Computed values

p(2×1)-O/Mo(110) (0.5 ML, threefold hollow), C atom (in C2H6N; bonded to 3 H and N; one of 2 alike) of reacted ZrCp(NMe2)3 (split into C9H17N2Zr (on Mo and O) and C2H6N (on Mo)), coverage 0.89 × 10¹⁴ cm⁻² | RPBE ΔSCF on r2SCAN+rVV10 geometries (remark: its lab check passed, but had no case like this; other products may be lower) | C 1s core-level binding energy relative to EF (calibrated against one experimental peak) 285.28 eV
hydroxyl-covered monoclinic HfO2(-111) with OH densities of 2.3 nm⁻² (terminal) and 2.3 nm⁻² (bridging), C atom (bonded to 3 H and Al; C-Al 1.98 Å) of intact adsorbed AlMe2Cl, coverage 0.76 × 10¹⁴ cm⁻² | PBEsol ΔSCF on r2SCAN+rVV10 geometries (remark: its lab check passed, but had no case like this) | C 1s core ionization energy (relative to the vacuum level of the surface with no adsorbate, calibrated using one experimental peak) 288.36 eV
bare α-Al2O3(0001), C atom (bonded to 3 H and C; one of 2 alike) of intact adsorbed ZnEt2, coverage 0.73 per nm² | PBEsol ΔSCF on r2SCAN+rVV10 geometries (remark: its lab check passed, but had no case like this; at best metastable, as a reacted form is lower) | C 1s core ionization energy (relative to the vacuum level of the surface with no adsorbate, calibrated using one experimental peak) 290.15 eV
distorted cubic TaN(100) without adsorbates, C atom (in C4F2; bonded to C, and to N and 2 Ta of the surface) of reacted hexafluorobutadiene (split into C4F2 (on N and Ta) and 4 × F (on Ta)), coverage 0.65 × 10¹⁴ cm⁻² | r2SCAN ΔSCF on r2SCAN+rVV10 geometries (remark: its lab check passed, but had no case like this; the thin slab distorts; the surface is metastable, as it has a lower form; the slab is probably too thin, so it may be 0.4 eV off; other products may be lower) | C 1s core-level binding energy relative to EF (calibrated against one experimental peak) 284.32 eV
amorphous SiO2 with 4.1 Si-CH3 per nm², C atom (in a molecule with no bond to the surface; bonded to H and 2 C) of intact adsorbed hexafluoroacetylacetone (enol), coverage 0.69 per nm² | HSE06 ΔSCF on r2SCAN+rVV10 geometries (remark: its lab check passed, but had no case like this; one small patch, and a learned potential made the glass; at best metastable, as a reacted form is lower) | C 1s core ionization energy (relative to the vacuum level of the surface with no adsorbate, calibrated using one experimental peak) 290.53 eV
bare Ge(100) in the p(2×2) buckled-dimer reconstruction, C atom (in C2H5Zn; bonded to 2 H, C and Zn) of reacted ZnEt2 (split into C2H5Zn (on Ge) and C2H5 (on Ge)), coverage 0.78 × 10¹⁴ cm⁻² | r2SCAN ΔSCF on r2SCAN+rVV10 geometries (remark: its lab check passed, but had no case like this; other products may be lower) | C 1s core ionization energy (relative to the vacuum level of the surface with no adsorbate, calibrated using one experimental peak) 288.30 eV
clean Ru(0001) surface, C atom (bonded to 3 H and S) of intact adsorbed MeSH, coverage 0.99 × 10¹⁴ cm⁻² | RPBE ΔSCF on r2SCAN+rVV10 geometries (remark: its lab check passed, but had no case like this; at best metastable, as a reacted form is lower) | C 1s core-level binding energy relative to EF (calibrated against one experimental peak) 284.94 eV
clean Ir(111) surface, C atom (in C14H17Ru; bonded to 2 H and C, and to Ir of the surface) of the adsorbed product of the step Ru(EtCp)2 → C14H17Ru* + H* (Ru(EtCp)2 dissociates at a C-H bond of an ethyl's CH3), coverage 0.98 × 10¹⁴ cm⁻² | PBEsol ΔSCF on r2SCAN+rVV10 geometries (remark: its lab check passed, but had no case like this; the product may have lower forms) | C 1s core-level binding energy relative to EF (calibrated against one experimental peak) 283.26 eV
clean Rh(111) surface, C atom (bonded to 2 H and 2 C; C-C 1.52 Å) of intact adsorbed BuSH, coverage 1.01 × 10¹⁴ cm⁻² | RPBE ΔSCF on r2SCAN+rVV10 geometries (remark: its lab check passed, but had no case like this; at best metastable, as a reacted form is lower) | C 1s core-level binding energy relative to EF (calibrated against one experimental peak) 284.58 eV
non-crystalline Si3N4 functionalized with NH2 at 4.3 groups/nm² and NH at 4.3 groups/nm², C atom (in C4H8O; bonded to H, O and C, and to N of the surface) of reacted butanal (inserted into a surface Si-N bond), coverage 0.86 × 10¹⁴ cm⁻² | PBEsol ΔSCF on r2SCAN+rVV10 geometries (remark: its lab check passed, but had no case like this; one small patch, and a learned potential made the glass; the surface is metastable, as it has a lower form; other products may be lower) | C 1s core ionization energy (relative to the vacuum level of the surface with no adsorbate, calibrated using one experimental peak) 290.92 eV
clean W(110) surface, C atom (in C6H5S; bonded to H and 2 C, and to W of the surface; C-C 1.44 to 1.47 Å, C-surface W 2.20 Å; one of 2 alike) of reacted PhSH (split into C6H5S (on W) and H (on W)), coverage 0.88 × 10¹⁴ cm⁻² | RPBE ΔSCF on r2SCAN+rVV10 geometries (remark: its lab check passed, but had no case like this; other products may be lower) | C 1s core-level binding energy relative to EF (calibrated against one experimental peak) 283.97 eV
bare RuAl(110), C atom (bonded to 2 H, C and S) of intact adsorbed BuSH, coverage 1.00 per nm² | RPBE ΔSCF on r2SCAN+rVV10 geometries (remark: its lab check passed, but had no case like this; at best metastable, as a reacted form is lower) | C 1s core-level binding energy relative to EF (calibrated against one experimental peak) 284.97 eV